First-principles data

| formula | case | functional | remark | passivation reaction energy (negative if exothermic) exchanging atoms with black P and Si (Fermi level at mid-gap of Si) [eV] |
|---|---|---|---|---|
| Si3≡Si• center with its central Si replaced by P near the interface between HfSiO₄ and Si(001) | interface 1 (HfSiO₄ on the upper Si(001) face), 0.7 Å into the Si | HSE06 hybrid DFT | one site in one model; not checked against measurements | -1.45 |